Simulation summary

We ran r2SCAN+rVV10 on an O atom (in CO; bonded to C) of reacted Co(CO)3(NO) (split into C2CoNO3 (on Al and Ru) and CO (on Ru)) on bare RuAl(110) (coverage 1.00 per nm²) (remark: other products may be lower) and found that its d(O–C) is 1.15 Å and its Δz above the uppermost heavy atom of the adsorbate-free surface is 3.1 Å.
When the reaction Al(C2H5)3* → Al(C2H5)2* + C2H5* on Al/Ni-terminated NiAl(110) precovered with 5.3 C2H5 per nm² (0.94 nm² cell) is calculated with rev-vdW-DF2 (remark: this method missed its lab check on clean surfaces' barriers; the layer rearranges into a lower form than its reference; an adsorbed state may be short-lived; counts from the reactant's rearranged layer; the top may be too high, as its layer is in a higher form than the reactant's), the activation barrier relative to the adsorbed reactant is 1.79 eV.
We ran DD-PBE0 on HSE06 geometries on a vacancy–nitrogen defect pair (V(Zn)–N(O)) in wurtzite ZnO in P6₃mc, hexagonal (charge 0, spin 1/2, about C1 symmetry, nucleus: O with 1 N at 1.37 Å and 2 Zn at 2.06 to 2.07 Å, part of the defect, 1.37 Å from the atom with the most spin) (remark: this charge is never the stable one) and found that its isotropic hyperfine parameter a for ¹⁷O is -32.2 MHz, its electron–nuclear dipolar coupling constant T for ¹⁷O (A∥ = A_iso + 2T) is -40.3 MHz, its quadrupolar coupling constant χ of oxygen-17 is -11.4 MHz and its atomic spin population (Voronoi partitioning) is 0.222 electrons.
We ran RPBE on Ni at the Σ9 (114)[1-10] symmetric tilt grain boundary in bcc Mo (1.19 solute atoms per nm²) (remark: the same calculation in r2SCAN missed its lab check) and found that its impurity segregation energy at its preferred segregation site, relative to its preferred site in bulk molybdenum (negative if bound) is -1.28 eV.